Calculated properties

compound & space group & system & theory & result \\
\hline
CuAsSe2 & - & film with its surfaces parallel to the (100) planes, roughly 8 angstroms thick, using the ordered phase's crystallographic axes, outermost arsenic atoms replaced by phosphorus & HISS & IP 5.87 eV \\
tetragonal GaHfS & P4/nmm & - & r²SCAN & average DOS within approximately ±0.4 eV of the Fermi level 0.339 states/eV per atom \\